1. wurtzite ZnO, Cu-N pair (Cu_{Zn}–N_{O}), charge +2, spin 1, about Cs symmetry, nucleus: Zn with 3 O at 1.95 Å and 1 N at 2.13 Å, 2.13 Å from the atom with the most spin: HSE06 (remark: the isotropic part lacks core polarization) ⁶⁷Zn isotropic hyperfine interaction A_iso 3.99 MHz, Zn-67 anisotropic HFCC A_dip (A∥ = A_iso + 2A_dip) 1.13 MHz
2. InGaZnO₄ [P2/m], substitutional vanadium impurity at the Ga site, Ga and Zn ordered in rows, charge +1, spin 1/2, about Cs symmetry, nucleus: Zn with 4 O at 1.96 to 2.02 Å, 3.25 Å from the atom with the most spin, mean of 2 alike: HSE06 (remark: the isotropic part lacks core polarization) ⁶⁷Zn isotropic hyperfine interaction A_iso 5.64 MHz, Zn-67 anisotropic HFCC A_dip (A∥ = A_iso + 2A_dip) 0.25 MHz